Calculated properties

When interstitial H at the 52.2° Σ75 asymmetric GB in bcc Mo with (3 -4 0)/(2 -11 10) planes (number 24 of 210 candidate sites, most stable first, ranked by a machine-learned force field, solute areal density 0.67 nm⁻²) is calculated with LAK + Landauer transport (remark: the same calculation in r2SCAN missed its lab check on pure metals' clean boundaries), the specific resistance added to the clean boundary's is 0.023 fΩ m², the specific resistance is 1.02 fΩ m², the mean electron reflection probability (incident from the (3 -4 0) grain) is 54.1 %, the mean electron reflection probability (incident from the (2 -11 10) grain) is 53.4 % and the Landauer conductance per area is 0.5257 ×10¹⁵ S/m².
We ran LAK + Landauer transport on the Cl-decorated (10-12)[1-210] symmetric tilt grain boundary in hcp Ru (occupying Ru lattice sites, 2.92 solutes per nm²) (remark: the same calculation in r2SCAN missed its lab check on pure metals' clean boundaries; may not be converged) and found that its specific resistance added to the clean boundary's is 0.119 fΩ m², its specific resistance is 0.669 fΩ m², its mean electron reflection probability is 53.8 % and its Landauer conductance per area is 0.8050 ×10¹⁵ S/m².
When B at the Σ5 (310)[001] symmetric tilt grain boundary of Cu (fcc) (interstitial segregant, 1.24 atoms/nm² of boundary) is calculated with LAK + Landauer transport (remark: the same calculation in r2SCAN missed its lab check on pure metals' clean boundaries; may not be converged), the specific resistance added to the clean boundary's is 0.023 fΩ m², the specific resistance is 0.180 fΩ m², the mean electron reflection probability is 17.0 % and the Landauer conductance per area is 0.9474 ×10¹⁵ S/m².